At the HSE06 hybrid DFT level, Mg on Ga's site next to interstitial Ga in β-Ga2O3 in C2/m (charge +1, spin 1/2, on the Ga site with 6 O at a mean 2.00 Å, about C1 symmetry, nucleus: O with 4 Ga at 1.91 to 2.19 Å, 2.92 Å from the atom with the most spin) (remark: this charge is never the stable one) shows an isotropic hyperfine parameter a for ¹⁷O of -77.9 MHz, a ¹⁷O dipolar hyperfine coupling T (A∥ = a_iso + 2T) of -9.64 MHz, an electric quadrupole interaction constant eQV_zz/h of O-17 of -2.81 MHz, an asymmetry parameter η of 0.59, a Voronoi atomic spin population ρ of 0.068 electrons and a net s-electron spin within the atom's projector augmented-wave sphere of 0.009 electrons. According to r2SCAN on HSE06 geometries, Pt at an interstitial site in α-Al2O3 (charge +1, spin 1/2, about C1 symmetry, nucleus: O with 4 Al at 1.91 to 2.06 Å and 1 Pt at 2.23 Å, 2.23 Å from the atom with the most spin) (remark: in a test radical the isotropic part was over 25% off the all-electron value) has an isotropic hyperfine parameter a for ¹⁷O of -69.6 MHz and a ¹⁷O dipolar hyperfine coupling T (A∥ = a_iso + 2T) of -14.4 MHz. At the PBEsol on HSE06 geometries level, F on O's site next to Sc on Zr's site in monoclinic ZrO2 in P21/c (charge +1, spin 1/2, on the O site with 3 Zr at a mean 2.09 Å, about C1 symmetry, nucleus: O with 1 Sc at 2.16 Å and 2 Zr at 2.19 to 2.26 Å, with the most spin) shows an isotropic hyperfine parameter a for ¹⁷O of -17.2 MHz, a ¹⁷O dipolar hyperfine coupling T (A∥ = a_iso + 2T) of -73.0 MHz, an electric quadrupole interaction constant eQV_zz/h of O-17 of -8.21 MHz and a Voronoi atomic spin population ρ of 0.509 electrons. At the DD-PBE0 on HSE06 geometries level, substitutional Fe on the Ge site in rutile GeO2 in P42/mnm, no. 136 (charge -1, spin 5/2, about D2h symmetry, nucleus: O with 3 Ge at 1.87 to 1.90 Å, 4.44 Å from the atom with the most spin, mean of 8 alike) shows an isotropic hyperfine parameter a for ¹⁷O of -0.37 MHz, a ¹⁷O dipolar hyperfine coupling T (A∥ = a_iso + 2T) of -0.23 MHz, an electric quadrupole interaction constant eQV_zz/h of O-17 of 8.06 MHz and a Voronoi atomic spin population ρ of 0.003 electrons. According to DD-PBE0 on HSE06 geometries, the complex formed by an O monovacancy and substitutional Sc on the Hf site in HfO4Zr in Pc, no. 7 (polar orthorhombic phase, Hf and Zr in alternate (001) planes, charge 0, spin 1/2, on the O site with 2 Hf and 1 Zr at a mean 2.11 Å, about C1 symmetry, nucleus: O with 1 Hf at 2.03 Å, 1 Zr at 2.13 Å and 1 Sc at 2.14 Å, 3.15 Å from the atom with the most spin) has an isotropic hyperfine parameter a for ¹⁷O of -11.8 MHz, a ¹⁷O dipolar hyperfine coupling T (A∥ = a_iso + 2T) of -2.80 MHz, an electric quadrupole interaction constant eQV_zz/h of O-17 of 0.83 MHz and a Voronoi atomic spin population ρ of 0.041 electrons. At the DD-PBE0 on HSE06 geometries level, substitutional Zn on the La site in A-La2O3 (charge -2, spin 1/2, about Cs symmetry, nucleus: O with 4 La at 2.35 to 2.41 Å, 3.75 Å from the atom with the most spin) (remark: this charge is never the stable one) shows an isotropic hyperfine parameter a for ¹⁷O of -6.97 MHz, a ¹⁷O dipolar hyperfine coupling T (A∥ = a_iso + 2T) of -3.45 MHz, an electric quadrupole interaction constant eQV_zz/h of O-17 of -0.22 MHz and a Voronoi atomic spin population ρ of 0.052 electrons. According to DD-PBE0 on HSE06 geometries, the complex formed by substitutional C on the O site and substitutional Ba on the Hf site in monoclinic HfO2 in P21/c, no. 14 (charge +1, spin 1/2, on the O site with 3 Hf at a mean 2.08 Å, about C1 symmetry, nucleus: O with 4 Hf at 2.09 to 2.25 Å, 2.62 Å from the atom with the most spin) (remark: this charge is never the stable one) has an isotropic hyperfine parameter a for ¹⁷O of -12.3 MHz, a ¹⁷O dipolar hyperfine coupling T (A∥ = a_iso + 2T) of -3.09 MHz, an electric quadrupole interaction constant eQV_zz/h of O-17 of -1.06 MHz and a Voronoi atomic spin population ρ of 0.022 electrons. According to r2SCAN on HSE06 geometries, the complex formed by substitutional S on the O site and substitutional Mg on the Si site in α-quartz O2Si (charge -1, spin 1/2, about C1 symmetry, nucleus: O with 1 Si at 1.57 Å and 1 Mg at 1.89 Å, 2.67 Å from the atom with the most spin) (remark: in a test radical the isotropic part was over 25% off the all-electron value) has an isotropic hyperfine parameter a for ¹⁷O of -57.0 MHz and a ¹⁷O dipolar hyperfine coupling T (A∥ = a_iso + 2T) of -23.1 MHz.